Computed values

[DD-PBE0 on HSE06 geometries] wurtzite AlN, nearest-neighbor Zr_Al–Nᵢ pair, charge -1, spin 1/2, about C1 symmetry, nucleus: Al with 4 N at 1.76 to 1.91 Å, 3.36 Å from the atom with the most spin (remark: this charge is never the stable one): quadrupole coupling eQVzz/h of ²⁷Al = -8.36 MHz, net spin on the atom (in its Voronoi cell) = -0.001 electrons
[HSE] α-Al₂O₃ (space group R3̄c), Niᵢ center, charge +2, spin 1, about S6 symmetry, nucleus: Al with 6 O at 1.83 to 2.03 Å, 3.69 Å from the atom with the most spin, mean of 6 alike: quadrupole coupling eQVzz/h of ²⁷Al = 2.76 MHz, field-gradient asymmetry η = 0.76, net spin on the atom (in its Voronoi cell) = 0.002 electrons, net p spin on the atom (in its PAW sphere) = 0.001 electrons